First-principles data

rhombohedral NaAsS₂ in R3̄, neutral vacancy on the S sublattice, S-rich | DFT-r2SCAN | ΔEf 1.58 eV
defect chalcopyrite ZnGa2Te4 in I-4, neutral Te vacancy, Te-rich | r2SCAN+rVV10 | ΔEf 2.42 eV